First-principles data

- a-In-Ga-O (cation ratio In:Ga = 2:1), 12 non-hydroxyl O atoms (those within 4 Å of the defect) at interstitial H (charge +1; as a hydroxyl; nearest metals In at 2.5 Å, In at 2.6 Å, In at 2.8 Å, Ga at 2.9 Å and In at 3.0 Å): r2SCAN (remark: not checked against measurements; a learned potential made the glass; includes a lasting rearrangement of the glass; without the cell's charged background, about 0.2 eV higher per unit of positive charge) average O 1s XPS binding-energy shift (initial-state approximation, referenced to the same atoms without the defect) 0.02 eV
- cubic BAs (space group F-43m), Ti on B's site, charge -1, 2 unpaired electrons, Ti relaxed off the site, like an interstitial beside a vacancy, no free-carrier scattering, 1e20 defects/cm³: HSE06 (partly with r2SCAN force constants) + T-matrix and Boltzmann transport (remark: the same calculation in r2SCAN missed its lab check on dopants that give free carriers; leaves out scattering by the defect's spin or reorientation; from a small supercell, whose images affect the defect strongly) avg. phonon-defect scattering rate (ΔM only, f = 1.5 THz) 0.056 ns⁻¹, avg. phonon-defect scattering rate (ΔM only, f = 2 THz) 0.20 ns⁻¹, avg. phonon-defect scattering rate (ΔM only, f = 3 THz) 1.4 ns⁻¹, avg. phonon-defect scattering rate (ΔM only, f = 4 THz) 9.2 ns⁻¹, avg. phonon-defect scattering rate (ΔM only, f = 6 THz) 13 ns⁻¹, avg. phonon-defect scattering rate (ΔM only, f = 8 THz) 4.7 ns⁻¹
- alpha-aluminum oxide, C_{O}-C_{O} associate, charge 0, spin 1, about C1 symmetry, nucleus: O with 4 Al at 1.83 to 2.06 Å, 3.48 Å from the atom with the most spin: r2SCAN on HSE06 geometries ¹⁷O nuclear quadrupole coupling e²Qq/h 1.93 MHz, N↑ − N↓ in the atom's Voronoi cell 0.025 electrons
- wurtzite gallium(III) nitride, Li_{Ga}-Sc_{Ga} associate, charge -2, Cs symmetry, atom: the defect's Li, with 4 N as neighbours: r2SCAN largest wavenumber from the one-atom partial Hessian (rest of the lattice frozen) 489 1/cm, middle principal Einstein frequency of the atom with the rest of the lattice held fixed 485 1/cm, Einstein-oscillator wavenumber ν̃_E for one atom vibrating along its axis of smallest force constant in an otherwise rigid lattice 452 1/cm